Calculated properties

formula & symmetry & theory & calculated band gap [eV] \\
\hline
BaMn3O4 & Cmmm & DFT (LDA) & 0.0 \\